formula	symmetry	method	wire-grid polarizer extinction ratio at 365 nm [dB]	optical transmission through the wire-grid polarizer (WGP) at 365 nm [%]
RbGd2CuSe4	Cmcm	Meep, on r²SCAN with the gap of HSE06	9.1	82
AlMn$_{5}$	#65	Meep, on r²SCAN	28.9	66
Ga$_{2}$Co$_{3}$Mn$_{3}$	#47	Meep, on r²SCAN	26.9	66
Pr2CdO2	I4/mmm	Meep, on r²SCAN	5.5	79